Calculated properties

Q: What does HISS give for Mo2TaW2 in R-3m, No. 166?
A: The computed band gap is 0.00 eV.

Task: estimate the PBEsol result for Ca2LaMg3 in P4/mmm, No. 123.
Answer: computed band gap 0.00 eV

Task: estimate the r²SCAN result for CeOsSi3 in I4mm.
Answer: computed band gap 0.00 eV

Q: What does HSE06 give for the (11-20) surface of Ti3WAl2C2 in P3m1 (6.0 Å film)?
A: The computed band gap is 0.00 eV.

Task: estimate the HSE06 result for the (101) surface of NbCo3Al2 in P4/mmm (10.6 Å film).
Answer: computed band gap 0.00 eV

Q: What does r2SCAN+D3(BJ) give for the (100) surface of BaCu2P2 in P4/nmm (8.5 Å film)?
A: The computed band gap is 0.00 eV.

Q: What does LDA give for the (010) surface of C3GeSi4 in Pmn2_1, No. 31 (11.5 Å thick film)?
A: The computed band gap is 0.00 eV.

Q: What does PBEsol give for the (010) surface of Al4CoCu5 in C2/m, No. 12 (4.0 Å thick film)?
A: The computed band gap is 0.00 eV.

Q: What does PBEsol give for SrNi2Si2N in I4/mmm?
A: The computed band gap is 0.00 eV.

Task: estimate the HSE06 result for a (110) film of AuAg8 (about 12 Å thick ({100} on the underlying cubic axes), with In for the outermost Ag).
Answer: computed band gap 0.00 eV

Q: What does r²SCAN give for the (110) surface of CrO4Pd in I4_1md, No. 109 (6.7 Å thick film) (remark: doubtful: the gap is so narrow that the bands may be crossed or inverted)?
A: The computed band gap is 0.04 eV.

Q: What does HSEsol give for AsLa2Pd in Cmcm, No. 63?
A: The computed band gap is 0.00 eV.